Calculated properties

HSE06 hybrid DFT gives ordered Na₂NiAl₀.₅Ga₀.₅F₇ (C2/m, no. 12) (remark: not the ground state) a maximum site-projected spin moment of 1.756 μB.
GGA-PBEsol gives the CeAlSi (110) surface (I4₁md, no. 109) (4.4-Å-thick slab) a maximum site-projected spin moment of 0.766 μB.
r2SCAN meta-GGA predicts that a neutral Ti-site vacancy (V_Ti) (site 1 of 2) in ordered Hf₀.₂₅Zr₀.₂₅Ti₀.₅O₂ (Cmm2, no. 35) (24-atom simulation cell) has a maximum site-projected spin moment of 0.402 μB.
HSE06 hybrid DFT gives the NiAs-type chromium monotelluride (112̄0) surface (P6₃/mmc, no. 194) (8.1-Å-thick slab) a maximum site-projected spin moment of 4.009 μB.
GGA-PBEsol gives the (10-10) surface of CrMn3Te4 (P-3m1) (7.1 Å film) (remark: not the ground state) a maximum site-projected spin moment of 3.566 μB.
GGA-PBE predicts that a neutral Hg-site vacancy (V_Hg) in ordered Cd₀.₅Hg₀.₅Te (R3m, no. 160) (28-atom simulation cell) has a maximum site-projected spin moment of 0.001 μB.
DFT-LDA gives a free-standing 2D crystal of RuFeCl₆ (R3, no. 146) (2-layer stack) a maximum site-projected spin moment of 3.640 μB.
LAK predicts that a Pb dopant on a Li site (Pb_Li) (site 2 of 2) in Li₂ZrTeO₆ (R3, no. 146) (25% Pb-doped) has a maximum site-projected spin moment of 0.191 μB.
GGA-PBEsol predicts that the Rb₂LiFeF₆ (112̄0) surface (P3̄m1, no. 164) (9.1-Å-thick slab) has a maximum site-projected spin moment of 4.090 μB.
GGA-PBE gives a neutral C-site vacancy (V_C) (6-fold site) in aluminum carbide (C2/m, no. 12) (biaxial ε∥ = +1.2% on (112̄0), 28 atoms/cell) a maximum site-projected spin moment of 0.000 μB.
GGA-PBEsol predicts that the (0001) surface of hexagonal Gd2O3 (P-3m1) (5.8 Å film) has a maximum site-projected spin moment of 6.760 μB.
GGA-PBEsol predicts that C15b ZrNi₅ has a maximum site-projected spin moment of 0.171 μB.
GGA-PBE predicts that the chromium vanadate (110) surface (I4₁md, no. 109) (6.8-Å-thick slab) has a maximum site-projected spin moment of 2.575 μB.
HSE06 hybrid DFT gives a Sn dopant on a Sb site (Sn_Sb) in ordered In₀.₅Al₀.₅Sb (I4̄2d, no. 122) (site fraction 1/16) a maximum site-projected spin moment of 0.070 μB.
PBEsol+U predicts that Ba₂TiMnO₆ (Fm3̄m, no. 225) (remark: not the ground state) has a maximum site-projected spin moment of 2.644 μB.
GGA-PBE predicts that a free-standing 2D crystal of manganese phosphorus trisulfide has a maximum site-projected spin moment of 4.213 μB.
GGA-PBEsol gives the orthorhombic gadolinium scandate (001) surface (8.2-Å-thick slab) a maximum site-projected spin moment of 6.800 μB.
HSE06@PBE gives Pb substituting for Ga in a sheet of InGaTe2 (1 in 9) a maximum site-projected spin moment of 0.086 μB.
RPBE+D3 predicts that a neutral P vacancy (site 8 of 8) in GaAl7P8 (R3m) (48-atom cell) has a maximum site-projected spin moment of 0.071 μB.
GGA-PBEsol gives neutral interstitial N (Nᵢ) in Ti₅SiN₈ (I4̄, no. 82) (28-atom simulation cell) a maximum site-projected spin moment of 0.307 μB.
As measured, CoFe (Pm-3m) has an ordered moment of 2.9 μB (for Fe). GGA-PBEsol predicts that B2 CoFe (Pm3̄m, no. 221) has a maximum site-projected spin moment of 2.764 μB.
r2SCAN meta-GGA gives a Fe dopant on a Si site (Fe_Si) in 2H-silicon carbide (P6₃mc, no. 186) (site fraction 1/18) a maximum site-projected spin moment of 3.329 μB.
PBE+D3(BJ) gives cerium tritelluride (Cmcm, no. 63) a maximum site-projected spin moment of 0.669 μB.
Experimentally, NiO (R-3m) has an ordered moment of 2 μB (rhombohedral, for Ni, neutron diffraction). r2SCAN meta-GGA gives nickel oxide (R3̄m, no. 166) a maximum site-projected spin moment of 1.556 μB.